Simulation summary

Within HSE06+D3(BJ), YSbOS2 (P4/nmm) is found to have a formation energy of -1.9 eV/atom. Cu2HgSnTeSe3 (Cm) was studied in DFT (r2SCAN), where its formation energy equals -0.3 eV/atom. Within DFT-PBEsol, PdIn2 (P4/mmm) is found to have a formation energy of -0.4 eV/atom. Within DFT-PBEsol, C₃NbRuW (Amm2, #38) is found to have a formation energy of 0.0 eV/atom. MnS2 (P-3m1) was studied in r²SCAN+rVV10, where its formation energy equals -0.9 eV/atom. In the lab, MnS2 (Pa-3) shows a formation enthalpy of -53.5 kcal/mol (298 K). Within LAK, Zr2S2SeTe (P3m1) (remark: doubtful: it includes the strain energy of another functional's geometry) is found to have a formation energy of -1.5 eV/atom. NbO₂ (Pa-3, #205) was studied in DFT (r2SCAN), where its formation energy equals -2.6 eV/atom. As measured, NbO2 (I41/a) has a formation enthalpy of -794 kJ/mol. Within PET-MAD-S 1.6 (machine-learned potential), Cd₂Se₂TeZn (P3m1, #156) is found to have a formation energy of -0.7 eV/atom. Within vdW-DF3-opt2, Bi₂Hg₃I₂ (P-1, #2) is found to have a formation energy of -0.2 eV/atom. Within DFT-PBEsol, RhRuSnZn (F-43m, #216) is found to have a formation energy of -0.3 eV/atom. Within DFT (LDA), Al₂CaGa₂O₇ (P-1, #2) (remark: doubtful: it includes the strain energy of another functional's geometry) is found to have a formation energy of -2.8 eV/atom. Within PET-OMat-S (machine-learned potential), Ca₄HIN₂ (R-3m, #166) is found to have a formation energy of -1.0 eV/atom. Within MS0, CuNO₃ (R-3c, #167) is found to have a formation energy of -0.2 eV/atom. Within SevenNet-l3i5 (machine-learned potential), IrLiNiZr (F-43m, #216) is found to have a formation energy of -0.4 eV/atom. La2S3 (Pnma) was studied in DFT (LDA) (remark: doubtful: it includes the strain energy of another functional's geometry), where its formation energy equals -2.3 eV/atom. As measured, La2S3 (Pnma) has a formation enthalpy of -2.4545 eV/atom (rhomb, 298 K). Ag₂BaZn (R-3m, #166) was studied in DFT-PBEsol, where its formation energy equals -0.2 eV/atom. GeIr₃ (I4/mcm, #140) was studied in DFT (r2SCAN), where its formation energy equals -0.1 eV/atom. AlGa₃In₂NP₅ (Cm, #8) was studied in DFT (LDA) (remark: doubtful: it includes the strain energy of another functional's geometry), where its formation energy equals -0.3 eV/atom. Within rVV10, SSc₂Te₂ (R-3m, #166) is found to have a formation energy of -1.4 eV/atom. AsBO₃Sr₃ (P6₃/mmc, #194) was studied in DFT (LDA) (remark: doubtful: it includes the strain energy of another functional's geometry), where its formation energy equals -2.6 eV/atom. Within PET-OMat-S (machine-learned potential), Ga₂In₃P₄Sb (R3m, #160) is found to have a formation energy of -0.2 eV/atom. Within r²SCAN+D3(BJ), ReS₅TeW₂ (Cm, #8) is found to have a formation energy of -0.7 eV/atom. Within DFT (LDA), LiNa₂PSe₄ (I-4, #82) is found to have a formation energy of -0.8 eV/atom. Al₂BaInPd (I4mm, #107) was studied in rev-vdW-DF2, where its formation energy equals -0.5 eV/atom.